Calculated properties

When TiGeO₄ (space group F4̄3m) is calculated with HSE06 hybrid DFT (remark: doubtful: it includes the strain energy of another functional's geometry), the ΔE_mix vs. Fd3̄m TiO₂ and Fd3̄m GeO₂ is -49.43 meV per atom. We ran r2SCAN meta-GGA on Ti3GeO8 (space group P-4m2) (remark: doubtful: the cell and its end members may not have kept one structure) and found that its ΔE_mix vs. Fd3̄m TiO₂ and Fd3̄m GeO₂ is -24.05 meV per atom. When TiGe₃O₈ (space group P4̄m2) is calculated with r2SCAN meta-GGA (remark: doubtful: the cell and its end members may not have kept one structure), the ΔE_mix vs. Fd3̄m TiO₂ and Fd3̄m GeO₂ is -22.49 meV per atom.